4H-SiC (space group P63mc), Nb on Si's site, 4H polytype, quasi-cubic (k) Si site, charge +1, no free-carrier scattering, 1e20 defects/cm³, averaged over directions by HSE06 (partly with r²SCAN force constants) + T-matrix and Boltzmann transport (remark: the same calculation in r2SCAN missed its lab check on dopants that give free carriers; the defect's scattering is probably a little low; from a small supercell, whose images affect the defect strongly) → lattice thermal conductivity at 300 K with defect scattering from force-constant changes only 281 W/m-K